crystal	space group	system	functional	remark	surface formation energy [J m-2]
Pd2Pt5Fe5	C2/m	(100) face, t_film = 12.1 Å	r2SCAN	doubtful: it includes the strain energy of another functional's geometry	2.13
Ni2RhIr	I-4m2	(100) face, t_film = 3.6 Å	r2SCAN+rVV10	-	3.00